Relaxed structures from a DFT study of an adlayer of CH3O on Al/Cu-terminated η2-CuAl(001) (axes b < c < a)

They can include metastable forms and reference structures, such as a clean host or a free molecule. Learned potentials proposed many of the starting structures, and made any amorphous part.

A slab (Al60C12Cu55H36O12), relaxed in rev-vdW-DF2 with the first 80 atoms held:
175
Lattice="11.861 0 0 -5.7262 10.3872 0 0 0 30" pbc="T T F"
Al 3.222 1.439 6
Cu 5.719 1.651 6.026
Al -0.295 3.516 6
Cu 2.202 3.728 6.026
Al 8.048 5.594 6
Cu -1.315 5.806 6.026
Al 4.531 7.671 6
Cu 7.028 7.883 6.026
Al 1.013 9.749 6
Cu 3.511 9.961 6.026
Al 8.217 1.863 6.053
Al 4.699 3.94 6.053
Al 1.182 6.018 6.053
Al -2.335 8.095 6.053
Al 6.008 10.173 6.053
Cu 1.074 1.818 7.314
Cu 9.417 3.895 7.314
Cu 5.9 5.973 7.314
Cu 2.382 8.05 7.314
Cu -1.135 10.128 7.314
Cu 10.333 1.429 7.399
Cu 6.815 3.507 7.399
Cu 3.298 5.584 7.399
Cu -0.219 7.662 7.399
Cu -3.737 9.739 7.399
Al 5.745 1.694 8.638
Al 2.228 3.772 8.638
Al -1.29 5.849 8.638
Al 7.054 7.926 8.638
Al 3.536 10.004 8.638
Al 2.954 0.985 8.86
Al -0.563 3.063 8.86
Al 7.78 5.14 8.86
Al 4.263 7.217 8.86
Al 0.745 9.295 8.86
Al 0.163 0.276 9.083
Al 8.507 2.353 9.083
Al 4.989 4.431 9.083
Al 1.472 6.508 9.083
Al -2.046 8.586 9.083
Cu 7.436 0.541 10.321
Cu 3.919 2.618 10.321
Cu 0.401 4.696 10.321
Cu -3.116 6.773 10.321
Cu 5.227 8.851 10.321
Cu 4.834 0.152 10.406
Cu 1.317 2.229 10.406
Cu -2.201 4.307 10.406
Cu 6.143 6.384 10.406
Cu 2.625 8.462 10.406
Al 9.552 0.107 11.668
Cu 0.189 0.319 11.694
Al 2.686 0.531 11.72
Al 6.035 2.185 11.668
Cu 8.532 2.397 11.694
Al -0.832 2.608 11.72
Al 2.517 4.262 11.668
Cu 5.015 4.474 11.694
Al 7.512 4.686 11.72
Al -1 6.34 11.668
Cu 1.497 6.551 11.694
Al 3.995 6.763 11.72
Al -4.518 8.417 11.668
Cu -2.02 8.629 11.694
Al 0.477 8.841 11.72
Cu 7.404 0.486 12.982
Cu 3.886 2.564 12.982
Cu 0.369 4.641 12.982
Cu -3.148 6.718 12.982
Cu 5.195 8.796 12.982
Cu 4.802 0.097 13.067
Cu 1.284 2.175 13.067
Cu -2.233 4.252 13.067
Cu 6.111 6.33 13.067
Cu 2.593 8.407 13.067
Al 0.214 0.362 14.305
Al 8.557 2.44 14.305
Al 5.04 4.517 14.305
Al 1.523 6.595 14.305
Al -1.995 8.672 14.305
Al 5.789 1.763 14.55
Al -0.669 3.103 14.616
Al -1.182 5.895 14.587
Al 7.066 7.935 14.563
Al 3.016 0.959 14.658
Al 2.079 3.684 14.743
Al 7.809 5.146 14.654
Al 4.264 7.26 14.72
Al 3.505 9.981 14.697
Al 0.754 9.358 14.77
Cu 3.197 5.441 15.942
Cu 10.171 1.378 16.044
Cu 6.813 3.378 16.044
Cu -2.9 7.167 15.958
Cu -3.813 9.606 15.981
Cu 7.571 0.943 16.096
Cu 4.166 3.012 16.091
Cu -0.168 7.544 16.102
Cu 5.476 9.167 16.065
Cu 0.698 5.211 16.35
Cu 0.27 2.816 16.758
Cu 2.441 1.468 16.943
Al 5.418 5.265 16.933
Cu 7.773 5.431 17.11
Cu 4.236 7.439 17.164
Cu 1.365 9.123 17.184
Al 0.24 0.527 17.488
Al 5.256 1.347 17.539
Al 8.954 3.201 17.484
Al -1.509 5.751 17.475
Al 2.316 3.782 17.687
Al -1.936 8.634 17.732
Al 6.877 7.76 17.936
Al 9.335 0.519 18.148
Al 1.363 6.771 18.29
O -0.988 10.087 18.398
O -1.736 4.271 18.54
O 3.116 6.905 18.706
O -3.493 8.776 18.707
O -1.543 7.088 18.765
O 2.503 9.71 18.826
O 10.987 0.346 19.028
O 8.746 2.072 18.966
O 5.565 2.099 19.092
H 4.589 3.923 19.151
H 6.369 4.022 19.197
H -0.463 2.799 19.289
H 2.154 0.34 19.423
O 2.253 3.852 19.428
C 5.497 3.418 19.525
O 6.089 7.746 19.541
C -0.828 3.797 19.563
H 0.028 4.472 19.636
H 4.66 5.878 19.611
C -3.625 9.684 19.793
C -0.461 9.918 19.753
H 0.547 10.326 19.784
H -3.141 6.342 19.869
C 3.694 6.321 19.872
O 0.721 6.651 19.921
C -2.129 6.745 20.027
H -0.427 8.846 19.992
H 3.137 2.127 20.209
C 2.643 9.302 20.191
C 8.273 2.446 20.267
H 8.131 3.536 20.298
H 3.038 5.546 20.269
H -4.583 9.503 20.273
C 11.163 0.466 20.447
H 1.921 8.511 20.413
H 3.657 8.924 20.367
H 4.645 0.091 20.463
H 7.313 1.952 20.46
C 2.505 2.988 20.496
H -1.361 3.753 20.525
H -1.508 5.991 20.517
H -2.827 9.539 20.534
H 5.458 3.461 20.632
H 6.661 6.055 20.643
H 3.879 7.087 20.634
H 0.192 1.071 20.672
C 6.477 7.145 20.746
H -2.182 7.628 20.676
H 10.292 0.957 20.891
H 1.558 2.599 20.921
H 5.54 9.854 20.895
H 2.451 10.154 20.869
H 9.002 2.177 21.044
H 7.397 7.589 21.172
H 3.028 3.527 21.312
C 0.932 6.352 21.266
H 1.101 5.27 21.427
H 5.684 7.265 21.509
H 1.802 6.883 21.7
H 0.048 6.644 21.867

A slab (Al60C13Cu55H39O13), relaxed in rev-vdW-DF2 with the first 80 atoms held:
180
Lattice="11.861 0 0 -5.7262 10.3872 0 0 0 30" pbc="T T F"
Al 3.222 1.439 6
Cu 5.719 1.651 6.026
Al -0.295 3.516 6
Cu 2.202 3.728 6.026
Al 8.048 5.594 6
Cu -1.315 5.806 6.026
Al 4.531 7.671 6
Cu 7.028 7.883 6.026
Al 1.013 9.749 6
Cu 3.511 9.961 6.026
Al 8.217 1.863 6.053
Al 4.699 3.94 6.053
Al 1.182 6.018 6.053
Al -2.335 8.095 6.053
Al 6.008 10.173 6.053
Cu 1.074 1.818 7.314
Cu 9.417 3.895 7.314
Cu 5.9 5.973 7.314
Cu 2.382 8.05 7.314
Cu -1.135 10.128 7.314
Cu 10.333 1.429 7.399
Cu 6.815 3.507 7.399
Cu 3.298 5.584 7.399
Cu -0.219 7.662 7.399
Cu -3.737 9.739 7.399
Al 5.745 1.694 8.638
Al 2.228 3.772 8.638
Al -1.29 5.849 8.638
Al 7.054 7.926 8.638
Al 3.536 10.004 8.638
Al 2.954 0.985 8.86
Al -0.563 3.063 8.86
Al 7.78 5.14 8.86
Al 4.263 7.217 8.86
Al 0.745 9.295 8.86
Al 0.163 0.276 9.083
Al 8.507 2.353 9.083
Al 4.989 4.431 9.083
Al 1.472 6.508 9.083
Al -2.046 8.586 9.083
Cu 7.436 0.541 10.321
Cu 3.919 2.618 10.321
Cu 0.401 4.696 10.321
Cu -3.116 6.773 10.321
Cu 5.227 8.851 10.321
Cu 4.834 0.152 10.406
Cu 1.317 2.229 10.406
Cu -2.201 4.307 10.406
Cu 6.143 6.384 10.406
Cu 2.625 8.462 10.406
Al 9.552 0.107 11.668
Cu 0.189 0.319 11.694
Al 2.686 0.531 11.72
Al 6.035 2.185 11.668
Cu 8.532 2.397 11.694
Al -0.832 2.608 11.72
Al 2.517 4.262 11.668
Cu 5.015 4.474 11.694
Al 7.512 4.686 11.72
Al -1 6.34 11.668
Cu 1.497 6.551 11.694
Al 3.995 6.763 11.72
Al -4.518 8.417 11.668
Cu -2.02 8.629 11.694
Al 0.477 8.841 11.72
Cu 7.404 0.486 12.982
Cu 3.886 2.564 12.982
Cu 0.369 4.641 12.982
Cu -3.148 6.718 12.982
Cu 5.195 8.796 12.982
Cu 4.802 0.097 13.067
Cu 1.284 2.175 13.067
Cu -2.233 4.252 13.067
Cu 6.111 6.33 13.067
Cu 2.593 8.407 13.067
Al 0.214 0.362 14.305
Al 8.557 2.44 14.305
Al 5.04 4.517 14.305
Al 1.523 6.595 14.305
Al -1.995 8.672 14.305
Al 5.791 1.783 14.457
Al 2.271 3.729 14.614
Al 3.527 9.961 14.599
Al 3.017 1.023 14.693
Al -0.471 3.019 14.71
Al 7.737 5.263 14.687
Al 4.38 7.287 14.749
Al 7.065 8.019 14.654
Al 0.717 9.274 14.698
Al -1.396 5.655 15.025
Cu 7.556 0.81 15.91
Cu 6.772 3.423 15.89
Cu 3.301 5.489 15.885
Cu 10.124 1.313 15.978
Cu 4.273 3.009 16.05
Cu 0.742 4.98 16.108
Cu -0.271 7.533 16.103
Cu -3.848 9.789 16.078
Cu -2.865 7.347 16.326
Cu 5.249 9.321 16.311
Al 5.595 5.405 16.791
Cu 3.096 7.816 16.795
Cu -1.322 3.598 16.892
Cu 2.638 1.55 17.043
Cu 8.467 4.876 16.975
Cu 1.213 9.189 17.205
Al 5.546 1.209 17.323
Al 0.177 1.023 17.412
Al 6.888 8.101 17.578
Al 8.395 2.347 17.664
Al 2.569 4.511 17.851
Al -2.445 9.196 18.115
O 6.13 6.526 18.166
Al 3.651 9.775 18.274
Al -1.937 6.344 18.421
O 6.559 2.243 18.518
O 4.456 0.229 18.588
O 2.746 2.954 18.692
Al 1.19 7.197 18.821
H 5.093 3.652 18.935
O 8.87 1.067 18.987
O -0.231 5.94 19.03
O -4.133 8.888 19.029
O 0.284 1.331 19.123
H 6.794 4.186 19.169
O 2.45 5.784 19.197
C 6.094 3.345 19.283
H 0.71 4.076 19.293
O -1.712 8.002 19.336
H -1.04 4.076 19.358
C -0.152 4.655 19.645
O -3.086 5.615 19.582
C 5.749 6.437 19.559
H 5.152 5.538 19.706
H 5.148 7.319 19.795
O 4.26 9.076 19.782
C 4.965 0.194 19.956
H 10.553 2.288 20.046
C 2.742 2.499 20.036
H 2.393 1.461 20.057
H -0.099 9.715 20.082
H 5.519 1.113 20.154
H 6.668 6.374 20.156
H 6.296 9.728 20.237
C 8.31 1.035 20.316
C -0.387 1.732 20.271
C -4.598 9.246 20.34
H 7.657 0.159 20.429
H 6.03 3.086 20.359
O 1.251 8.03 20.385
H 7.731 1.944 20.503
H 3.754 2.561 20.469
H 8.981 3.75 20.483
H 4.115 0.147 20.648
H 3.591 4.812 20.647
C 2.828 5.596 20.572
H 2.065 3.091 20.667
H -0.117 4.749 20.744
C 8.79 4.816 20.723
C -1.933 7.812 20.743
H -3.885 9.937 20.812
H 11.187 0.87 20.895
H 0.255 2.371 20.905
H -2.968 7.526 20.942
H 3.233 6.532 20.962
H 7.161 8.354 20.975
H 9.115 0.985 21.057
H -1.287 6.998 21.084
H 7.81 4.859 21.242
H 1.965 5.295 21.183
C 4.135 8.977 21.169
H -1.678 8.715 21.307
H -2.303 5.122 21.463
H 4.509 7.994 21.528
H 3.096 9.079 21.501
C 1.013 7.762 21.738
H 4.739 9.734 21.708
H 0.464 6.817 21.915
H 0.418 8.574 22.2
H 1.954 7.688 22.316

A slab (Al60C13Cu55H39O13), relaxed in rev-vdW-DF2 with the first 80 atoms held:
180
Lattice="11.861 0 0 -5.7262 10.3872 0 0 0 30" pbc="T T F"
Al 3.222 1.439 6
Cu 5.719 1.651 6.026
Al -0.295 3.516 6
Cu 2.202 3.728 6.026
Al 8.048 5.594 6
Cu -1.315 5.806 6.026
Al 4.531 7.671 6
Cu 7.028 7.883 6.026
Al 1.013 9.749 6
Cu 3.511 9.961 6.026
Al 8.217 1.863 6.053
Al 4.699 3.94 6.053
Al 1.182 6.018 6.053
Al -2.335 8.095 6.053
Al 6.008 10.173 6.053
Cu 1.074 1.818 7.314
Cu 9.417 3.895 7.314
Cu 5.9 5.973 7.314
Cu 2.382 8.05 7.314
Cu -1.135 10.128 7.314
Cu 10.333 1.429 7.399
Cu 6.815 3.507 7.399
Cu 3.298 5.584 7.399
Cu -0.219 7.662 7.399
Cu -3.737 9.739 7.399
Al 5.745 1.694 8.638
Al 2.228 3.772 8.638
Al -1.29 5.849 8.638
Al 7.054 7.926 8.638
Al 3.536 10.004 8.638
Al 2.954 0.985 8.86
Al -0.563 3.063 8.86
Al 7.78 5.14 8.86
Al 4.263 7.217 8.86
Al 0.745 9.295 8.86
Al 0.163 0.276 9.083
Al 8.507 2.353 9.083
Al 4.989 4.431 9.083
Al 1.472 6.508 9.083
Al -2.046 8.586 9.083
Cu 7.436 0.541 10.321
Cu 3.919 2.618 10.321
Cu 0.401 4.696 10.321
Cu -3.116 6.773 10.321
Cu 5.227 8.851 10.321
Cu 4.834 0.152 10.406
Cu 1.317 2.229 10.406
Cu -2.201 4.307 10.406
Cu 6.143 6.384 10.406
Cu 2.625 8.462 10.406
Al 9.552 0.107 11.668
Cu 0.189 0.319 11.694
Al 2.686 0.531 11.72
Al 6.035 2.185 11.668
Cu 8.532 2.397 11.694
Al -0.832 2.608 11.72
Al 2.517 4.262 11.668
Cu 5.015 4.474 11.694
Al 7.512 4.686 11.72
Al -1 6.34 11.668
Cu 1.497 6.551 11.694
Al 3.995 6.763 11.72
Al -4.518 8.417 11.668
Cu -2.02 8.629 11.694
Al 0.477 8.841 11.72
Cu 7.404 0.486 12.982
Cu 3.886 2.564 12.982
Cu 0.369 4.641 12.982
Cu -3.148 6.718 12.982
Cu 5.195 8.796 12.982
Cu 4.802 0.097 13.067
Cu 1.284 2.175 13.067
Cu -2.233 4.252 13.067
Cu 6.111 6.33 13.067
Cu 2.593 8.407 13.067
Al 0.214 0.362 14.305
Al 8.557 2.44 14.305
Al 5.04 4.517 14.305
Al 1.523 6.595 14.305
Al -1.995 8.672 14.305
Al 5.791 1.782 14.458
Al 2.27 3.728 14.614
Al 3.526 9.963 14.598
Al 3.018 1.024 14.694
Al -0.473 3.02 14.71
Al 7.735 5.262 14.684
Al 4.381 7.287 14.75
Al 7.065 8.019 14.654
Al 0.718 9.275 14.7
Al -1.398 5.661 15.02
Cu 7.555 0.811 15.915
Cu 6.771 3.425 15.888
Cu 3.301 5.489 15.884
Cu 10.122 1.315 15.98
Cu 4.271 3.007 16.048
Cu 0.737 4.981 16.102
Cu -0.266 7.531 16.108
Cu -3.849 9.79 16.078
Cu -2.866 7.348 16.332
Cu 5.243 9.322 16.31
Al 5.592 5.404 16.791
Cu 3.077 7.822 16.778
Cu -1.322 3.601 16.892
Cu 2.632 1.554 17.042
Cu 8.467 4.879 16.971
Cu 1.2 9.197 17.212
Al 5.542 1.211 17.327
Al 0.173 1.021 17.415
Al 6.883 8.1 17.574
Al 8.389 2.358 17.664
Al 2.549 4.52 17.849
Al -2.454 9.203 18.119
O 6.124 6.526 18.165
Al 3.628 9.786 18.264
Al -1.967 6.346 18.44
O 6.552 2.251 18.519
O 4.446 0.237 18.594
O 2.736 2.964 18.687
Al 1.157 7.203 18.823
H 5.088 3.664 18.928
O 8.866 1.082 18.986
O -0.259 5.941 19.04
O -4.146 8.892 19.026
O 0.28 1.334 19.125
H 6.79 4.192 19.176
O 2.422 5.793 19.192
C 6.086 3.354 19.282
H 0.68 4.073 19.282
O -1.727 8.008 19.344
H -1.069 4.08 19.379
O 8.753 5.623 19.609
C 5.727 6.443 19.553
C -0.174 4.655 19.651
H 5.125 5.546 19.695
H 5.124 7.326 19.78
O 4.234 9.079 19.772
C 4.951 0.207 19.963
C 2.732 2.511 20.032
H 2.387 1.472 20.055
H 10.549 2.286 20.051
H -0.114 9.727 20.094
H 5.506 1.126 20.158
H 6.638 6.378 20.162
H 6.264 9.711 20.224
C 8.303 1.05 20.314
C -0.391 1.732 20.274
C -4.622 9.247 20.333
H 7.643 0.178 20.424
H 6.013 3.092 20.357
O 1.224 8.035 20.387
H 7.731 1.963 20.503
H 3.742 2.579 20.467
H 8.966 3.766 20.525
H 3.57 4.824 20.639
C 2.806 5.607 20.566
H 4.1 0.164 20.654
H 2.05 3.103 20.66
H -0.12 4.747 20.75
C 8.771 4.833 20.756
C -1.948 7.827 20.752
H -3.923 9.953 20.805
H 11.187 0.869 20.899
H 0.251 2.371 20.909
H 3.212 6.545 20.953
H -2.983 7.543 20.953
H 7.149 8.356 20.972
H 9.107 0.99 21.056
H -1.303 7.014 21.096
H 1.946 5.306 21.182
C 4.11 8.981 21.159
H 7.792 4.876 21.275
H -1.691 8.732 21.311
H -2.322 5.148 21.493
H 4.485 7.999 21.518
H 3.071 9.083 21.492
C 0.994 7.766 21.741
H 4.714 9.739 21.697
H 0.447 6.821 21.922
H 0.401 8.578 22.207
H 1.938 7.693 22.315

A slab (Al60C13Cu55H39O13), relaxed in rev-vdW-DF2 with the first 80 atoms held:
180
Lattice="11.861 0 0 -5.7262 10.3872 0 0 0 30" pbc="T T F"
Al 3.222 1.439 6
Cu 5.719 1.651 6.026
Al -0.295 3.516 6
Cu 2.202 3.728 6.026
Al 8.048 5.594 6
Cu -1.315 5.806 6.026
Al 4.531 7.671 6
Cu 7.028 7.883 6.026
Al 1.013 9.749 6
Cu 3.511 9.961 6.026
Al 8.217 1.863 6.053
Al 4.699 3.94 6.053
Al 1.182 6.018 6.053
Al -2.335 8.095 6.053
Al 6.008 10.173 6.053
Cu 1.074 1.818 7.314
Cu 9.417 3.895 7.314
Cu 5.9 5.973 7.314
Cu 2.382 8.05 7.314
Cu -1.135 10.128 7.314
Cu 10.333 1.429 7.399
Cu 6.815 3.507 7.399
Cu 3.298 5.584 7.399
Cu -0.219 7.662 7.399
Cu -3.737 9.739 7.399
Al 5.745 1.694 8.638
Al 2.228 3.772 8.638
Al -1.29 5.849 8.638
Al 7.054 7.926 8.638
Al 3.536 10.004 8.638
Al 2.954 0.985 8.86
Al -0.563 3.063 8.86
Al 7.78 5.14 8.86
Al 4.263 7.217 8.86
Al 0.745 9.295 8.86
Al 0.163 0.276 9.083
Al 8.507 2.353 9.083
Al 4.989 4.431 9.083
Al 1.472 6.508 9.083
Al -2.046 8.586 9.083
Cu 7.436 0.541 10.321
Cu 3.919 2.618 10.321
Cu 0.401 4.696 10.321
Cu -3.116 6.773 10.321
Cu 5.227 8.851 10.321
Cu 4.834 0.152 10.406
Cu 1.317 2.229 10.406
Cu -2.201 4.307 10.406
Cu 6.143 6.384 10.406
Cu 2.625 8.462 10.406
Al 9.552 0.107 11.668
Cu 0.189 0.319 11.694
Al 2.686 0.531 11.72
Al 6.035 2.185 11.668
Cu 8.532 2.397 11.694
Al -0.832 2.608 11.72
Al 2.517 4.262 11.668
Cu 5.015 4.474 11.694
Al 7.512 4.686 11.72
Al -1 6.34 11.668
Cu 1.497 6.551 11.694
Al 3.995 6.763 11.72
Al -4.518 8.417 11.668
Cu -2.02 8.629 11.694
Al 0.477 8.841 11.72
Cu 7.404 0.486 12.982
Cu 3.886 2.564 12.982
Cu 0.369 4.641 12.982
Cu -3.148 6.718 12.982
Cu 5.195 8.796 12.982
Cu 4.802 0.097 13.067
Cu 1.284 2.175 13.067
Cu -2.233 4.252 13.067
Cu 6.111 6.33 13.067
Cu 2.593 8.407 13.067
Al 0.214 0.362 14.305
Al 8.557 2.44 14.305
Al 5.04 4.517 14.305
Al 1.523 6.595 14.305
Al -1.995 8.672 14.305
Al 5.792 1.78 14.46
Al 2.269 3.728 14.615
Al 3.524 9.967 14.596
Al 3.017 1.024 14.694
Al -0.476 3.02 14.71
Al 7.734 5.26 14.678
Al 4.383 7.288 14.749
Al 7.065 8.019 14.655
Al 0.719 9.275 14.703
Al -1.402 5.671 15.013
Cu 7.554 0.812 15.924
Cu 6.769 3.427 15.886
Cu 3.302 5.489 15.884
Cu 10.118 1.318 15.984
Cu 4.269 3.005 16.045
Cu 0.729 4.984 16.093
Cu -0.258 7.526 16.117
Cu -3.851 9.792 16.079
Cu -2.867 7.351 16.343
Cu 5.236 9.325 16.309
Cu 3.046 7.837 16.747
Al 5.591 5.405 16.788
Cu -1.32 3.606 16.893
Cu 2.621 1.561 17.04
Cu 8.468 4.884 16.965
Cu 1.176 9.21 17.224
Al 5.534 1.212 17.335
Al 0.166 1.021 17.422
Al 6.876 8.098 17.57
Al 8.381 2.375 17.664
Al 2.517 4.535 17.844
Al -2.468 9.215 18.129
O 6.116 6.527 18.163
Al 3.593 9.804 18.251
O 6.542 2.263 18.519
Al -2.016 6.348 18.474
O 4.43 0.248 18.605
O 2.717 2.978 18.678
Al 1.103 7.21 18.83
H 5.079 3.679 18.919
O 8.861 1.106 18.987
O -4.167 8.9 19.024
O 0.271 1.335 19.131
O -0.305 5.943 19.06
H 6.78 4.202 19.184
O 2.376 5.805 19.185
C 6.073 3.365 19.281
H 0.637 4.074 19.282
H -1.112 4.08 19.399
O -1.754 8.018 19.358
C 5.686 6.45 19.541
C -0.213 4.654 19.664
H 5.077 5.556 19.671
O 8.713 5.631 19.652
H 5.081 7.336 19.752
O 4.191 9.085 19.756
C 4.935 0.223 19.975
H 2.38 1.483 20.047
C 2.717 2.525 20.023
H 10.545 2.285 20.069
H -0.134 9.74 20.111
H 5.494 1.14 20.165
H 6.582 6.383 20.172
H 6.217 9.689 20.211
C 8.294 1.076 20.312
C -0.396 1.727 20.285
C -4.66 9.246 20.328
H 7.621 0.213 20.416
H 5.989 3.102 20.354
O 1.183 8.039 20.395
H 7.734 1.996 20.505
H 3.727 2.6 20.457
H 8.953 3.794 20.603
H 3.534 4.837 20.625
C 2.769 5.619 20.557
H 4.083 0.188 20.665
H 2.032 3.112 20.651
H -0.148 4.74 20.762
C 8.737 4.861 20.814
C -1.972 7.849 20.77
H -3.979 9.966 20.805
H 11.182 0.861 20.905
H 0.251 2.36 20.922
H 3.175 6.557 20.943
H -3.007 7.57 20.975
H 7.124 8.353 20.965
H 9.094 1 21.056
H -1.328 7.036 21.118
C 4.068 8.986 21.143
H 1.912 5.316 21.177
H 7.752 4.896 21.324
H -1.711 8.758 21.321
H 4.44 8.003 21.5
H 3.029 9.09 21.476
H -2.368 5.202 21.55
H 4.674 9.741 21.682
C 0.965 7.769 21.751
H 0.42 6.823 21.936
H 0.377 8.58 22.224
H 1.914 7.694 22.316

A slab (Al60C13Cu55H39O13), relaxed in rev-vdW-DF2 with the first 80 atoms held:
180
Lattice="11.861 0 0 -5.7262 10.3872 0 0 0 30" pbc="T T F"
Al 3.222 1.439 6
Cu 5.719 1.651 6.026
Al -0.295 3.516 6
Cu 2.202 3.728 6.026
Al 8.048 5.594 6
Cu -1.315 5.806 6.026
Al 4.531 7.671 6
Cu 7.028 7.883 6.026
Al 1.013 9.749 6
Cu 3.511 9.961 6.026
Al 8.217 1.863 6.053
Al 4.699 3.94 6.053
Al 1.182 6.018 6.053
Al -2.335 8.095 6.053
Al 6.008 10.173 6.053
Cu 1.074 1.818 7.314
Cu 9.417 3.895 7.314
Cu 5.9 5.973 7.314
Cu 2.382 8.05 7.314
Cu -1.135 10.128 7.314
Cu 10.333 1.429 7.399
Cu 6.815 3.507 7.399
Cu 3.298 5.584 7.399
Cu -0.219 7.662 7.399
Cu -3.737 9.739 7.399
Al 5.745 1.694 8.638
Al 2.228 3.772 8.638
Al -1.29 5.849 8.638
Al 7.054 7.926 8.638
Al 3.536 10.004 8.638
Al 2.954 0.985 8.86
Al -0.563 3.063 8.86
Al 7.78 5.14 8.86
Al 4.263 7.217 8.86
Al 0.745 9.295 8.86
Al 0.163 0.276 9.083
Al 8.507 2.353 9.083
Al 4.989 4.431 9.083
Al 1.472 6.508 9.083
Al -2.046 8.586 9.083
Cu 7.436 0.541 10.321
Cu 3.919 2.618 10.321
Cu 0.401 4.696 10.321
Cu -3.116 6.773 10.321
Cu 5.227 8.851 10.321
Cu 4.834 0.152 10.406
Cu 1.317 2.229 10.406
Cu -2.201 4.307 10.406
Cu 6.143 6.384 10.406
Cu 2.625 8.462 10.406
Al 9.552 0.107 11.668
Cu 0.189 0.319 11.694
Al 2.686 0.531 11.72
Al 6.035 2.185 11.668
Cu 8.532 2.397 11.694
Al -0.832 2.608 11.72
Al 2.517 4.262 11.668
Cu 5.015 4.474 11.694
Al 7.512 4.686 11.72
Al -1 6.34 11.668
Cu 1.497 6.551 11.694
Al 3.995 6.763 11.72
Al -4.518 8.417 11.668
Cu -2.02 8.629 11.694
Al 0.477 8.841 11.72
Cu 7.404 0.486 12.982
Cu 3.886 2.564 12.982
Cu 0.369 4.641 12.982
Cu -3.148 6.718 12.982
Cu 5.195 8.796 12.982
Cu 4.802 0.097 13.067
Cu 1.284 2.175 13.067
Cu -2.233 4.252 13.067
Cu 6.111 6.33 13.067
Cu 2.593 8.407 13.067
Al 0.214 0.362 14.305
Al 8.557 2.44 14.305
Al 5.04 4.517 14.305
Al 1.523 6.595 14.305
Al -1.995 8.672 14.305
Al 7.233 8.024 14.444
Al 2.241 3.863 14.525
Al -1.216 5.933 14.544
Al 5.68 1.764 14.594
Al 4.251 7.147 14.586
Al 0.653 9.285 14.633
Al -0.63 3.122 14.724
Al 7.955 5.12 14.734
Al 2.935 0.986 14.832
Al 3.378 9.662 15.056
Cu 5.619 9.052 15.865
Cu 7.648 1.055 15.966
Cu 10.338 1.189 15.968
Cu 6.612 3.551 15.981
Cu 6.273 6.355 16.037
Cu 3.017 5.534 16.1
Cu -2.916 6.974 16.096
Cu -0.285 7.524 16.141
Cu 3.971 2.993 16.175
Cu 0.487 4.981 16.154
Cu -3.559 9.293 16.309
Cu 1.118 2.501 16.384
Cu 1.196 9.414 16.921
Cu 4.021 7.676 16.96
Cu 2.865 1.053 17.337
Al -1.753 5.119 17.291
Al 0.446 0.308 17.383
Al 4.957 4.844 17.422
Al 5.891 1.732 17.527
Al 1.736 7.156 17.644
Al 8.784 1.865 17.932
Al 2.031 4.228 18.086
O 9.745 3.458 18.268
Al 5.915 7.247 18.259
O 4.597 0.975 18.504
Al -2.774 7.827 18.51
H -0.357 2.392 18.67
O 7.162 2.265 18.846
O -2.003 6.101 18.882
O 2.069 8.748 18.861
O 1.584 5.892 18.994
Al 3.977 9.222 19.024
O 5.912 9.987 18.973
C -0.952 3.216 19.092
H -0.308 4.105 19.089
O 5.277 5.651 19.092
O 9.255 0.681 19.301
H 7.309 4.287 19.335
O 7.387 7.458 19.306
O 2.092 3.21 19.524
H 0.088 8.994 19.48
H 6.881 0.01 19.735
C 6.957 3.34 19.766
O -2.05 8.71 19.839
C 1.1 9.303 19.779
C 4.393 1.308 19.869
H 4.184 2.382 19.984
H 5.89 3.43 19.985
H -4.172 10.218 20.029
H -1.246 3.003 20.126
C 0.472 0.01 20.157
H 3.525 0.753 20.239
H 3.837 4.623 20.173
C -2.094 5.625 20.237
H 9.051 4.798 20.308
C 4.537 5.458 20.305
C 1.228 6.249 20.333
H 0.321 6.871 20.319
H 0.317 1.081 20.352
H 5.274 1.042 20.479
H 3.988 6.376 20.542
H -1.119 5.285 20.599
C 9.152 1.048 20.689
H 7.477 3.141 20.717
C 7.137 7.273 20.722
O 4.205 8.593 20.664
H 9.072 2.136 20.787
H 2.04 6.82 20.808
H 1.312 8.964 20.805
C 1.889 3.111 20.9
H 1.035 5.349 20.925
H -2.422 6.439 20.883
H 7.234 6.21 20.986
H 6.12 7.616 20.952
H 6.24 9.819 21.015
H 5.224 5.222 21.135
H 8.264 0.599 21.155
H 10.046 0.718 21.234
H 0.829 3.265 21.189
C -1.848 8.886 21.203
H 2.175 2.104 21.259
H -4.01 7.865 21.3
H -0.918 9.45 21.399
H 2.492 3.838 21.483
H -2.668 9.466 21.679
H -1.754 7.935 21.767
C 3.92 8.59 22.025
H 2.894 8.936 22.258
H 4.017 7.568 22.446
H 4.617 9.237 22.6
